Relaxed structures from a DFT study of interstitial Ga near the interface of amorphous Al2O3 on amorphous InGaZn4O7

They can include metastable forms and reference structures, such as a clean host or a free molecule. Learned potentials proposed many of the starting structures, and made any amorphous part.

A periodic cell (Al52Ga12In11O155Zn44, charge +2, net moment 1 μB), relaxed in r2SCAN:
274
Lattice="11 0 0 0 11 0 0 0 25.5228" pbc="T T T"
Al 3.638 1.364 0.03
Zn 3.58 4.397 0.053
Zn 0.569 1.34 0.202
O 5.527 3.892 0.161
O 8.576 7.755 0.186
Al 10.7 4.579 0.36
Zn 2.27 6.961 0.369
Zn 5.101 8.639 0.379
Ga 6.656 0.501 0.519
Zn 10.529 7.897 0.45
O 7.018 9.732 0.595
In 7.57 5.813 0.663
O 3.218 8.841 0.795
Zn 8.62 2.316 1.422
O 2.991 5.595 1.449
O 6.008 7.196 1.432
O 3.955 1.875 1.696
O 10.417 1.549 1.816
O 6.875 1.355 2.135
O 7.748 3.982 2.058
O 10.849 4.463 2.15
O 0.86 7.596 2.111
In 7.731 8.436 2.135
In 5.704 3.186 2.262
Zn 4.468 6.507 2.384
Zn 1.348 5.692 2.584
O 8.691 6.587 2.584
Zn 2.368 8.865 2.617
Zn 10.644 10.875 2.737
Ga 3.043 0.941 3.014
O 9.519 9.325 2.996
O 1.647 10.665 2.985
Zn 0.309 2.766 3.169
O 4.873 4.861 3.324
Zn 10.467 7.638 3.527
O 3.775 7.874 3.644
In 8.911 4.801 3.65
O 6.933 9.541 3.696
Zn 6.295 0.586 3.84
O 2.132 2.382 3.817
O 4.37 10.95 3.818
O 5.443 2.469 4.381
Zn 5.222 8.944 4.447
O 1.916 5.446 4.463
In 3.403 3.829 4.619
Ga 8.64 9.978 4.64
O 10.16 3.345 4.713
O 10.267 0.143 4.774
Zn 5.724 5.749 4.834
O 0.949 8.399 4.875
Zn 1.086 10.367 4.968
O 9.91 6.336 5.084
Zn 2.608 7.255 5.106
O 7.536 4.995 5.299
O 7.638 0.398 5.379
O 6.335 7.365 5.63
Zn 4.245 0.512 5.684
In 0.333 4.818 5.758
Zn 9.39 1.552 5.874
Ga 8.124 6.852 5.944
O 8.895 8.656 5.929
In 6.408 3.215 6.134
O 4.604 4.65 6.074
O 2.376 0.169 6.178
O 4.938 9.703 6.238
In 10.788 8.026 6.596
O 1.779 3.536 6.664
Zn 1.429 1.619 6.912
O 3.26 7.604 6.902
Zn 6.581 10.7 6.869
O 5.378 1.397 7.055
O 8.17 2.463 7.129
Zn 5.303 8.041 7.241
Zn 2.85 9.547 7.351
O 0.492 6.171 7.457
O 10.656 1.369 7.58
O 8.532 6.797 7.832
O 0.897 9.215 7.839
Zn 4.531 5.024 7.948
O 6.103 3.92 8.204
Zn 2.191 6.802 8.271
O 6.65 9.546 8.427
Zn 4.161 1.172 8.535
Zn 9.664 2.826 8.466
Ga 1.888 3.763 8.514
O 5.506 6.646 8.646
Zn 0.05 10.758 8.604
Zn 6.905 2.217 8.675
Zn 7.151 5.503 8.674
O 2.505 2.07 8.928
Zn 10.152 5.742 8.905
O 3.747 10.293 8.949
O 3.028 5.03 9.198
In 8.142 8.37 9.228
O 0.263 3.926 9.34
O 8.682 4.484 9.265
O 9.405 10.033 9.62
O 5.656 1.327 9.939
O 2.607 7.5 10.034
Zn 5.588 10.229 9.969
O 8.5 1.998 10.06
Zn 4.661 7.194 10.238
O 10.491 7.036 10.334
O 1.043 10.931 10.323
Ga 8.415 0.265 10.639
In 2.771 9.604 10.704
Ga 8.347 3.7 10.925
O 7.426 7.267 10.872
In 2.118 1.63 10.976
Ga 1.138 7.133 11.122
O 4.763 8.829 11.162
Zn 0.285 4.285 11.267
Zn 3.343 4.938 11.259
Zn 10.664 9.787 11.252
Ga 5.393 2.384 11.406
O 6.582 3.824 11.41
O 7.091 10.284 11.421
O 3.693 3.084 11.611
O 3.455 0.262 11.85
O 9.516 4.834 11.802
Zn 9.1 6.897 11.873
O 1.224 8.758 11.965
O 9.541 0.285 12.141
O 0.638 2.564 12.124
O 1.558 5.581 12.102
Zn 6.374 8.4 12.126
O 4.762 5.987 12.346
O 9.5 8.696 12.632
Zn 6.56 5.278 12.725
Ga 10.143 1.78 12.951
Zn 8.233 10.019 13.149
O 5.629 1.582 13.186
O 8.594 2.787 13.19
Al 4.074 0.464 13.455
Zn 0.154 8.688 13.643
O 8.063 6.124 13.66
Zn 9.378 4.704 13.768
Al 1.362 5.692 14.049
Ga 4.041 6.199 14.028
O 2.665 7.355 14.01
Zn 4.33 3.149 14.057
O 6.491 8.33 14.072
Ga 7.107 2.357 14.201
Zn 1.479 2.581 14.191
O 2.918 4.595 14.219
O 0.007 6.855 14.175
O 3.142 1.647 14.282
O 0.018 1.302 14.434
O 6.189 4.051 14.351
O 0.133 4.211 14.355
O 4.232 9.922 14.365
O 7.246 10.739 14.612
O 1.305 9.757 14.787
Al 2.837 8.874 14.923
Al 7.671 7.296 14.96
Al 5.846 9.736 15.184
Al 0.343 0.049 15.561
O 7.845 1.923 15.86
O 4.347 5.824 15.866
Al 10.863 6.919 15.945
O 9.094 7.901 15.868
O 1.392 5.712 15.982
O 9.694 10.474 15.966
Al 8.097 0.212 16.077
Al 5.984 4.773 16.067
O 1.688 3.174 16.203
O 4.641 3.338 16.212
Al 0.123 4.206 16.206
Al 3.005 4.408 16.167
O 6.791 6.417 16.189
O 5.409 0.228 16.526
O 9.937 5.572 16.541
O 3.148 8.303 16.569
O 6.353 8.918 16.668
O 7.436 4.215 16.979
O 0.337 8.288 17.025
Al 9.731 9.065 17.029
O 0.912 0.544 17.062
Al 4.922 1.825 17.159
O 10.086 3.138 17.171
Al 1.676 1.98 17.519
Al 8.09 2.651 17.515
Al 3.566 6.598 17.473
Al 8.569 5.399 17.608
Al 6.454 7.492 17.787
Al 1.899 8.672 17.848
O 7.751 10.927 17.785
O 3.347 1.532 17.928
O 3.116 4.851 17.876
Al 6.073 10.26 17.978
O 6.267 2.386 18.227
O 5.095 6.502 18.381
O 7.802 6.651 18.58
O 2.449 7.242 18.655
O 9.527 9.451 18.721
O 2.258 10.061 18.824
O 8.978 1.892 18.91
O 1.216 3.003 18.878
Al 10.328 3.142 19.038
O 5.921 8.815 19.047
O 9.165 4.572 19.121
O 5.135 0.172 19.325
Al 8.997 0.156 19.258
Al 3.371 0.359 19.264
Al 2.577 4.249 19.466
Al 5.797 3.128 19.741
O 3.994 3.157 20.061
O 6.502 4.724 20.07
O 1.169 5.317 20.052
Al 5.237 5.955 20.085
O 0.761 8.432 20.137
Al 10.035 8.511 20.105
Al 8.207 5.638 20.2
O 10.71 0.269 20.278
Al 2.044 6.99 20.36
Al 1.214 10.164 20.439
O 9.373 6.996 20.489
O 3.6 5.614 20.607
Al 5.047 8.67 20.589
O 7.803 10.876 20.567
O 2.48 0.438 20.793
Al 6.143 0.381 20.893
O 10.602 3.042 20.882
O 3.32 8.365 20.992
O 5.922 2.103 21.161
O 5.883 7.188 21.183
Al 0.62 4.374 21.415
Al 10.771 1.461 21.668
O 9.541 9.204 21.664
O 5.324 10.011 21.66
Al 4.247 2.668 21.839
O 2.246 3.77 22.03
O 8.395 5.561 22.053
O 1.854 6.645 22.146
Al 9.051 7.305 22.22
Al 8.441 10.516 22.244
O 0.982 10.075 22.372
O 9.264 1.168 22.533
Al 3.317 5.356 22.517
Al 2.375 0.338 22.595
O 3.984 1.171 22.765
O 4.741 4.117 22.795
Al 2.993 8.095 22.768
O 1.092 1.641 22.927
O 6.862 0.344 22.986
O 10.822 4.798 22.957
O 7.654 7.952 23.021
Al 5.997 7.238 23.099
O 4.233 6.851 23.152
O 10.463 7.501 23.29
O 7.571 3.394 23.401
Al 8.985 4.579 23.356
Al 10.642 9.322 23.399
Al 5.091 10.581 23.395
O 3.283 9.862 23.5
Al 7.918 1.679 23.565
Al 0.843 6.36 23.671
Al 1.663 3.281 23.776
O 8.988 9.968 23.911
Al 6.055 4.229 23.998
O 2.301 5.103 24.087
O 5.774 8.886 24.099
O 6.545 5.893 24.217
O 1.959 7.875 24.236
Al 7.725 8.902 24.572
O 3.049 2.753 24.743
Al 2.139 9.58 25.027
O 5.067 0.425 25.085
O 0.422 3.168 25.114
O 9.096 4.737 25.133
O 0.316 9.542 25.112
O 8.022 1.483 25.287
O 0.365 6.145 25.438
O 2.193 0.335 25.501

A periodic cell (Al52Ga12In11O155Zn44, charge +2, net moment 1 μB), relaxed in r2SCAN:
274
Lattice="11 0 0 0 11 0 0 0 25.5228" pbc="T T T"
Al 3.628 1.343 0.034
Zn 3.58 4.388 0.04
O 5.527 3.883 0.144
Zn 0.567 1.331 0.198
O 8.564 7.734 0.17
Al 10.689 4.571 0.348
Zn 2.261 6.944 0.347
Zn 10.521 7.883 0.433
Zn 5.098 8.62 0.374
Ga 6.649 0.483 0.51
In 7.561 5.8 0.646
O 7.008 9.712 0.583
O 3.21 8.822 0.775
Zn 8.617 2.301 1.403
O 2.992 5.591 1.435
O 6.014 7.184 1.431
O 3.963 1.853 1.697
O 10.421 1.548 1.817
O 7.759 3.984 2.041
O 6.877 1.351 2.115
O 10.851 4.459 2.139
O 0.863 7.592 2.099
In 7.741 8.434 2.131
In 5.71 3.186 2.246
Zn 4.457 6.516 2.379
Zn 1.352 5.686 2.573
O 8.714 6.594 2.582
Zn 2.363 8.87 2.598
Zn 10.661 10.885 2.758
Ga 3.062 0.945 3.038
O 9.529 9.336 2.998
O 1.666 10.67 3.002
Zn 0.328 2.765 3.166
O 4.867 4.861 3.3
Zn 10.471 7.644 3.517
In 8.938 4.799 3.632
O 3.786 7.9 3.632
O 6.953 9.565 3.682
Zn 6.313 0.623 3.849
O 2.151 2.391 3.83
O 4.389 10.963 3.857
O 5.487 2.502 4.363
Zn 5.245 8.974 4.425
O 1.928 5.449 4.454
In 3.428 3.836 4.634
Ga 8.651 9.992 4.642
O 10.19 3.354 4.71
O 10.291 0.152 4.791
Zn 5.77 5.716 4.784
O 0.946 8.414 4.865
Zn 1.104 10.379 4.994
O 9.928 6.349 5.091
Zn 2.595 7.27 5.069
O 7.571 4.985 5.285
O 7.671 0.44 5.356
O 6.363 7.346 5.559
Zn 4.262 0.47 5.731
In 0.354 4.823 5.763
Zn 9.427 1.573 5.892
Ga 8.144 6.845 5.937
O 8.892 8.673 5.947
In 6.442 3.221 6.142
O 4.636 4.674 6.075
O 2.39 0.173 6.216
O 5.061 9.693 6.263
In 10.798 8.032 6.591
O 1.812 3.568 6.694
O 3.231 7.652 6.868
Zn 6.643 10.773 6.88
O 5.379 1.44 7.032
Zn 1.475 1.65 6.959
O 8.209 2.487 7.142
Zn 5.234 7.948 7.1
Zn 2.819 9.57 7.424
O 0.52 6.183 7.456
O 10.697 1.411 7.615
O 8.552 6.812 7.835
O 0.874 9.247 7.84
Zn 4.585 5.034 7.96
O 6.163 3.963 8.204
Zn 2.22 6.811 8.267
Zn 4.199 1.218 8.54
Zn 9.695 2.855 8.516
Ga 1.935 3.828 8.544
O 5.553 6.714 8.596
O 6.894 9.922 8.565
Zn 0.065 10.793 8.645
Zn 6.97 2.267 8.718
Zn 7.204 5.526 8.754
Zn 10.185 5.728 8.907
O 2.566 2.142 8.965
O 3.798 10.334 8.951
In 8.222 8.48 9.129
O 3.087 5.105 9.215
O 0.33 3.977 9.407
O 8.729 4.492 9.366
O 9.521 10.051 9.746
O 5.666 1.401 9.949
O 2.665 7.625 9.985
Zn 5.655 10.342 10.011
O 8.534 2.008 10.056
Zn 4.725 7.337 10.161
O 1.122 0.003 10.333
O 10.57 7.058 10.288
Ga 8.512 0.307 10.714
In 2.829 9.699 10.736
O 7.453 7.391 10.779
In 2.129 1.735 11.001
Ga 8.408 3.663 11.065
Ga 1.203 7.234 11.064
O 4.822 8.92 11.177
O 6.584 3.929 11.321
Zn 0.343 4.42 11.332
Zn 3.458 5.062 11.335
Ga 5.435 2.462 11.405
Zn 10.782 9.942 11.381
O 7.16 10.364 11.537
O 3.75 3.186 11.688
Zn 9.117 6.979 11.711
O 3.469 0.366 11.873
O 9.554 4.945 11.858
O 1.27 8.797 12.023
O 1.686 5.737 12.105
Zn 6.471 8.506 12.093
O 9.665 0.396 12.23
O 0.701 2.696 12.174
O 4.854 6.076 12.398
Zn 6.636 5.305 12.69
O 9.527 8.685 12.667
O 8.439 2.665 12.866
Ga 10.166 2.029 13.124
O 5.67 1.611 13.155
Zn 8.383 10.141 13.16
Al 4.132 0.564 13.462
O 8.027 6.319 13.627
Zn 0.117 8.573 13.689
Zn 9.62 5.265 13.809
Zn 4.315 3.311 13.934
Al 1.853 6.013 14.015
O 2.93 7.491 13.96
Ga 7.118 2.456 14.116
Zn 1.586 2.631 14.141
Ga 4.642 6.815 14.095
O 2.709 4.439 14.221
O 6.085 8.089 14.155
O 6.212 4.101 14.31
O 0.161 6.668 14.251
O 0.194 1.223 14.367
O 3.252 1.705 14.382
O 10.503 3.725 14.397
O 4.204 10.012 14.364
O 7.24 10.441 14.646
O 1.242 9.66 14.824
Al 2.84 8.981 14.945
Al 7.599 7.337 15.025
Al 5.725 9.758 15.292
Al 0.341 0.013 15.55
O 7.771 1.833 15.738
O 4.414 5.842 15.739
O 9.064 7.825 15.883
O 9.695 10.419 15.936
Al 8.085 0.136 16.02
O 1.809 5.991 15.972
Al 10.746 3.755 16.116
Al 2.912 4.404 16.093
Al 5.965 4.734 16.05
Al 0.165 6.717 16.084
O 1.485 3.226 16.224
O 4.614 3.356 16.16
O 6.834 6.348 16.229
O 5.361 0.172 16.537
O 10.117 5.401 16.606
O 3.193 8.4 16.57
O 6.364 8.872 16.683
O 7.451 4.128 16.942
Al 9.754 8.982 16.992
O 0.897 0.517 17.053
Al 4.846 1.821 17.065
O 0.358 8.213 17.054
O 9.851 2.822 17.234
Al 3.491 6.544 17.354
Al 1.622 1.974 17.516
Al 7.975 2.502 17.529
Al 8.569 5.35 17.564
O 3.117 4.776 17.826
Al 6.434 7.452 17.808
O 7.73 10.998 17.75
O 3.303 1.537 17.892
Al 1.928 8.676 17.861
Al 6.073 10.253 18.011
O 6.173 2.344 18.167
O 5.038 6.484 18.327
O 7.793 6.593 18.565
O 2.442 7.204 18.609
O 9.489 9.433 18.675
O 2.259 10.069 18.827
O 1.118 2.967 18.872
O 8.782 1.896 19.103
Al 10.211 3.058 19.107
O 9.184 4.56 19.095
O 5.93 8.792 19.051
O 5.112 0.147 19.335
Al 8.957 0.138 19.277
Al 3.357 0.384 19.26
Al 2.542 4.218 19.417
Al 5.752 3.087 19.704
O 3.945 3.111 20.039
O 6.469 4.685 20.017
O 1.159 5.288 20.033
Al 5.207 5.924 20.03
O 0.753 8.424 20.09
Al 10.021 8.498 20.068
O 10.684 0.259 20.25
Al 8.199 5.61 20.166
Al 2.043 6.958 20.326
Al 1.199 10.157 20.42
O 9.357 6.984 20.459
O 3.58 5.583 20.579
Al 5.029 8.642 20.578
O 7.753 10.782 20.558
O 2.45 0.45 20.785
Al 6.119 0.355 20.92
O 10.572 3.015 20.921
O 3.299 8.338 20.964
O 5.89 2.082 21.137
O 5.86 7.147 21.148
Al 0.614 4.349 21.403
O 9.544 9.184 21.641
Al 10.756 1.423 21.678
O 5.288 9.975 21.663
Al 4.215 2.651 21.824
O 2.236 3.739 22.028
O 8.386 5.537 22.021
O 1.84 6.624 22.12
Al 9.04 7.285 22.189
Al 8.412 10.465 22.231
O 0.96 10.068 22.345
O 9.238 1.117 22.512
Al 3.306 5.336 22.495
Al 2.359 0.324 22.586
Al 2.974 8.072 22.743
O 3.967 1.153 22.758
O 4.729 4.097 22.778
O 1.073 1.617 22.938
O 10.816 4.79 22.943
O 6.832 0.326 22.958
O 7.637 7.941 22.982
O 4.22 6.835 23.127
Al 5.984 7.213 23.068
Al 8.978 4.562 23.333
O 10.447 7.48 23.27
O 7.566 3.372 23.38
Al 10.626 9.301 23.376
Al 5.066 10.554 23.393
Al 7.903 1.654 23.542
O 3.26 9.843 23.484
Al 0.829 6.342 23.651
Al 1.656 3.265 23.775
O 8.966 9.936 23.895
Al 6.049 4.211 23.974
O 2.295 5.088 24.073
O 5.764 8.859 24.09
O 6.539 5.877 24.19
O 1.944 7.856 24.213
Al 7.705 8.871 24.556
O 3.039 2.735 24.75
Al 2.125 9.561 25.012
O 5.055 0.401 25.079
O 0.411 3.158 25.107
O 9.087 4.726 25.112
O 0.302 9.524 25.086
O 8.014 1.46 25.266
O 0.357 6.135 25.423
O 2.183 0.314 25.498

A periodic cell (Al52Ga12In11O155Zn44, charge +2, net moment 1 μB), relaxed in r2SCAN:
274
Lattice="11 0 0 0 11 0 0 0 25.5228" pbc="T T T"
Al 3.637 1.368 0.043
Zn 3.582 4.402 0.06
Zn 0.563 1.338 0.196
O 5.531 3.901 0.178
O 8.572 7.756 0.187
Al 10.694 4.581 0.369
Zn 2.264 6.967 0.383
Zn 5.099 8.642 0.388
Ga 6.655 0.504 0.528
Zn 10.525 7.903 0.454
O 7.015 9.735 0.598
In 7.566 5.814 0.671
O 3.219 8.846 0.804
Zn 8.621 2.314 1.426
O 6.008 7.195 1.437
O 2.99 5.597 1.454
O 3.958 1.876 1.708
O 10.419 1.551 1.82
O 6.879 1.355 2.143
O 7.753 3.978 2.068
O 0.869 7.595 2.108
In 7.734 8.436 2.129
O 10.846 4.463 2.16
In 5.706 3.184 2.274
Zn 4.468 6.504 2.387
Zn 1.349 5.691 2.584
O 8.689 6.587 2.583
Zn 2.372 8.87 2.626
Zn 10.661 10.872 2.733
Ga 3.044 0.937 3.024
O 9.526 9.329 2.968
O 1.649 10.663 3.002
Zn 0.312 2.759 3.17
O 4.864 4.856 3.327
Zn 10.467 7.642 3.52
In 8.922 4.8 3.648
O 3.781 7.875 3.64
O 6.935 9.548 3.677
Zn 6.291 0.584 3.847
O 2.136 2.387 3.812
O 4.373 10.951 3.82
O 5.453 2.473 4.384
O 1.926 5.434 4.455
Zn 5.247 8.919 4.453
In 3.407 3.816 4.631
Ga 8.64 9.98 4.614
O 10.165 3.338 4.711
O 10.266 0.143 4.761
Zn 5.713 5.737 4.842
O 0.93 8.375 4.856
Zn 1.063 10.336 5.003
O 9.93 6.302 5.056
Zn 2.599 7.256 5.087
O 7.537 4.994 5.285
O 7.641 0.388 5.373
O 6.327 7.361 5.601
Zn 4.255 0.487 5.691
In 0.346 4.802 5.745
Zn 9.385 1.539 5.873
Ga 8.112 6.844 5.914
O 8.905 8.628 5.852
In 6.409 3.215 6.15
O 4.606 4.63 6.083
O 2.387 0.157 6.163
O 4.977 9.704 6.225
O 1.772 3.511 6.638
In 10.767 7.964 6.584
Zn 1.444 1.584 6.936
O 3.238 7.63 6.866
Zn 6.599 10.704 6.885
O 5.372 1.396 7.051
O 8.155 2.434 7.12
Zn 5.295 8.07 7.255
O 0.519 6.135 7.433
Zn 2.806 9.534 7.359
O 10.649 1.389 7.559
O 0.824 9.292 7.708
O 8.623 6.817 7.76
Zn 4.582 5.033 7.965
O 6.16 3.954 8.21
Zn 2.265 6.757 8.257
O 6.679 9.528 8.426
Zn 4.168 1.125 8.545
Zn 9.658 2.813 8.465
Ga 1.896 3.733 8.49
O 5.513 6.663 8.57
Zn 0.004 10.772 8.594
Zn 6.895 2.227 8.688
Zn 7.214 5.565 8.72
O 2.48 2.015 8.861
Zn 10.184 5.719 8.899
O 3.773 10.238 8.938
O 3.028 5.013 9.125
O 8.725 4.449 9.223
In 8.223 8.375 9.192
O 0.294 3.917 9.35
O 9.394 10.063 9.613
O 5.63 1.338 9.922
O 2.39 7.505 9.981
Zn 5.6 10.166 10.008
O 8.499 2.003 10.053
O 10.351 7.072 10.292
O 1.031 10.893 10.279
Zn 5.407 7.076 10.437
O 7.423 6.978 10.536
In 2.725 9.499 10.636
Ga 8.39 0.282 10.657
In 2.098 1.584 10.936
Ga 8.326 3.709 10.897
Ga 0.998 7.139 11.102
Zn 3.293 4.995 11.162
O 4.71 8.734 11.157
Zn 0.271 4.244 11.29
Zn 10.626 9.801 11.273
Ga 5.336 2.416 11.373
O 6.571 3.812 11.414
O 7.043 10.315 11.359
O 3.615 3.082 11.477
O 3.41 0.177 11.81
O 9.492 4.816 11.794
Zn 8.938 6.875 11.832
O 1.149 8.751 11.982
O 0.612 2.508 12.105
O 1.498 5.591 12.075
O 4.748 5.97 12.117
O 9.509 0.238 12.152
O 9.398 8.639 12.603
Zn 6.47 5.197 12.813
Zn 5.291 8.335 12.854
Ga 10.115 1.727 12.954
O 5.558 1.581 13.14
Zn 7.962 9.843 13.051
O 8.579 2.747 13.209
Al 4.039 0.464 13.39
Zn 0.049 8.684 13.635
O 8.015 6.115 13.651
Zn 9.352 4.675 13.754
Al 1.395 5.716 14.024
Ga 4.135 6.203 14.041
O 2.673 7.32 13.995
O 6.65 8.535 14.142
O 3.101 1.617 14.249
Ga 7.109 2.215 14.21
Zn 1.457 2.596 14.162
Zn 4.331 3.108 14.158
O 2.962 4.61 14.202
O 0.02 6.86 14.196
O 0.135 4.219 14.343
O 4.277 9.876 14.3
O 0.009 1.305 14.446
O 6.206 3.963 14.399
O 7.226 10.933 14.609
O 1.29 9.733 14.764
Al 2.804 8.834 14.92
Al 7.69 7.298 14.964
Al 5.861 9.898 15.294
Al 0.364 0.04 15.55
O 7.896 1.974 15.911
O 9.101 7.891 15.886
O 1.405 5.7 15.986
O 4.312 5.785 15.963
Al 10.886 6.909 15.958
O 9.717 10.458 15.968
Al 8.173 0.269 16.085
Al 5.973 4.779 16.082
O 1.69 3.17 16.202
O 4.619 3.319 16.238
Al 0.126 4.202 16.194
Al 2.986 4.429 16.19
O 6.75 6.453 16.173
O 9.943 5.57 16.544
O 5.37 0.241 16.557
O 3.146 8.318 16.57
O 6.362 8.968 16.709
O 7.419 4.253 17.028
O 0.345 8.282 17.043
Al 9.74 9.057 17.039
O 0.934 0.531 17.053
Al 4.906 1.841 17.207
O 10.109 3.154 17.201
Al 1.665 1.983 17.526
Al 3.569 6.573 17.51
Al 8.077 2.682 17.555
Al 8.591 5.409 17.63
Al 6.45 7.508 17.794
O 7.762 10.961 17.784
O 3.094 4.834 17.922
Al 1.91 8.68 17.852
O 3.334 1.537 17.96
Al 6.097 10.279 18.026
O 6.26 2.398 18.257
O 5.094 6.53 18.424
O 7.807 6.666 18.578
O 2.447 7.249 18.669
O 9.526 9.463 18.728
O 2.259 10.06 18.847
O 8.976 1.913 18.937
O 1.216 2.985 18.908
Al 10.335 3.154 19.057
O 9.169 4.585 19.145
O 5.94 8.831 19.081
O 5.137 0.191 19.347
Al 9.002 0.173 19.269
Al 3.367 0.362 19.287
Al 2.565 4.231 19.499
Al 5.795 3.139 19.773
O 3.993 3.154 20.094
O 6.5 4.736 20.094
O 1.161 5.318 20.07
Al 5.23 5.962 20.112
Al 10.03 8.521 20.113
Al 8.2 5.65 20.212
O 0.755 8.434 20.16
O 10.711 0.274 20.292
Al 2.037 6.992 20.372
O 9.36 7.01 20.5
Al 1.213 10.164 20.455
O 3.595 5.615 20.634
Al 5.046 8.673 20.608
O 7.802 10.885 20.575
O 2.477 0.439 20.816
Al 6.145 0.39 20.921
O 10.597 3.051 20.906
O 3.318 8.366 21.009
O 5.928 2.113 21.191
O 5.879 7.193 21.209
Al 0.61 4.385 21.437
Al 10.772 1.467 21.681
O 9.54 9.212 21.676
O 5.316 10.02 21.675
Al 4.251 2.668 21.864
O 2.235 3.776 22.048
O 8.392 5.57 22.066
O 1.847 6.65 22.162
Al 9.047 7.315 22.231
Al 8.442 10.522 22.253
O 0.978 10.079 22.39
O 9.262 1.173 22.544
Al 3.31 5.361 22.534
Al 2.371 0.339 22.613
O 3.981 1.173 22.787
O 4.734 4.12 22.819
Al 2.987 8.097 22.783
O 1.089 1.643 22.948
O 6.86 0.347 22.992
O 10.813 4.81 22.977
O 7.649 7.961 23.031
Al 5.992 7.243 23.114
O 4.227 6.854 23.175
O 10.457 7.51 23.306
O 7.567 3.4 23.412
Al 8.979 4.587 23.368
Al 10.639 9.33 23.412
Al 5.085 10.582 23.41
O 3.278 9.864 23.516
Al 7.915 1.685 23.571
Al 0.836 6.366 23.685
Al 1.661 3.285 23.791
O 8.985 9.976 23.922
Al 6.054 4.234 24.012
O 2.295 5.107 24.103
O 5.768 8.89 24.109
O 6.545 5.898 24.228
O 1.95 7.881 24.251
Al 7.723 8.908 24.578
O 3.047 2.757 24.759
Al 2.136 9.584 25.041
O 5.066 0.429 25.097
O 0.417 3.171 25.126
O 9.089 4.736 25.147
O 0.311 9.553 25.127
O 8.019 1.486 25.293
O 0.356 6.148 25.45
O 2.192 0.338 25.516
